- second intermediate in the aqueous oxidation of the Si-C bond of SiF3-CH2SiH3 (a cluster model of SiC or SiCO) by HO2⁻, 3 further explicit waters, etchant at 1 mol/L, multistep oxidation; at this point: adduct: ωB97M-V/SMD//B3LYP-D4 Wiberg bond index of the Si–C bond to the leaving group 0.70, charge of the central Si in Knizia's intrinsic atomic orbital scheme 1.84 e, IAO atomic charge on the departing C atom -1.10 e
- second saddle point for aqueous scission of the Si-C bond in Si(OH)₂F-CH₃ by the NH₂O⁻ anion (low-k SiCOH cluster model), 3 further explicit waters, etchant at 1 mol/L, associative path; at this point: Si-O forms and H transfer: ωB97M-V/SMD//B3LYP-D4 Wiberg bond index of the Si–C bond to the leaving group 0.71, charge of the central Si in Knizia's intrinsic atomic orbital scheme 1.75 e, IAO atomic charge on the departing C atom -0.92 e, Wiberg index for the partially formed Si-O bond 0.31
- the second transition state in the aqueous cleavage of the Si-C bond of SiF3-CF3 (a cluster model of a low-k film, as made or after a plasma) by HF, 3 further explicit waters, etchant at 1 mol/L, associative path; at this point: Si-O forms, Si-C breaks and H transfer: ωB97M-V/SMD//B3LYP-D4 Wiberg bond index of the Si–C bond to the leaving group 0.19, charge of the central Si in Knizia's intrinsic atomic orbital scheme 2.11 e, IAO atomic charge on the departing C atom 0.42 e
- third transition state in the aqueous cleavage of the Si-C bond of SiF3-CH=CH2 (a cluster model of a low-k film, as made or after a plasma) by OH⁻, 3 further explicit waters, etchant at 1 mol/L, associative path; at this point: Si-C breaks and H transfer: ωB97M-V/SMD//B3LYP-D4 Wiberg bond index of the Si–C bond to the leaving group 0.36, charge of the central Si in Knizia's intrinsic atomic orbital scheme 1.92 e, IAO atomic charge on the departing C atom -0.57 e